Calculated properties

## Nb₂Te₃ (space group C2/m, no. 12), r²SCAN geometry, b < c < a setting
PBEsol + Boltzmann transport with a constant mean free path results
remark: the same calculation in r2SCAN missed its lab check; without dispersion, so weakly bound layers or chains may lie too far apart; the mean Hall coefficient's sign depends on the scattering that is assumed; so anisotropic that a polycrystal's value can lie far from the mean
295 K ordinary Hall coeff. (low field, avg. over directions, − for electrons, + for holes): 4.30 ×10⁻¹⁰ m³/C

## Re on Mo's site in free-standing monolayer 2H-MoTe2
HSE06 results
stable charge state, max.: 1 e
most negative stable charge state: -1 e

## the reaction SiHCl* → SiH* + Cl* on Ir(111)
RPBE//rev-vdW-DF2 results
ETS − EIS, with the adsorbed reactant as initial state: 0.19 eV

## the aqueous cleavage of the Si-O bond of SiH2(OH)-OSiH3 (a cluster model of hydrogen silsesquioxane) by water, 3 further explicit waters, in pure water, an alternative to the lowest path found, associative path
ωB97M-V/C-PCM//B3LYP-D4 results
remark: this method missed its lab check; the vibrations don't confirm a saddle
maximum Gibbs energy rise from the reactants or any minimum to a later transition state at 25 °C: 91.3 kJ/mol